formula & symmetry & functional & remark & mixing energy relative to AgAlO$_2$ and AgScO$_2$ in the R$\bar{3}$m structure [meV/atom] \\
\hline
Ag3ScAl2O6 & C2/m & HSE06 & doubtful: it includes the strain energy of another functional's geometry & 27.81 \\